Calculated properties

BaAg2S2 (P-3m1) was studied in r²SCAN, where its average longitudinal optical (LO) phonon energy equals 27 meV.
Within r²SCAN+U, NbCoCa2O6 (P21/c) (at 300 K) is found to have a phonon thermal conductivity (κph) of 8.0 W m-1 K-1, a lattice contribution to thermal conductivity in the isotopically pure limit of 8.0 W m-1 K-1, a phonon thermal conductivity for a grain size of 100 nm of 5.2 W m-1 K-1, a lattice thermal diffusivity αL of 2.8 mm²/s, a CV/V of 2.87 MJ/(m³ K) and a heat-capacity-weighted anharmonic linewidth-to-frequency ratio in percent of 1.7.